Simulation summary

Crystal & Space group & Theory & Result \\
\hline
orthorhombic NiCs2As2 & Cmcm, #63 & HSE06 with spin-orbit coupling & offset of the lowest direct bandgap above the fundamental bandgap (HSE06 hybrid functional with spin–orbit interaction) 0.25 eV; spin–orbit lowering of the HSE06 gap E_g 0.00 eV \\
tetragonal Al4InAs5 & I-4, #82 & DFT-HSE06 & theoretical direct band gap 2.41 eV \\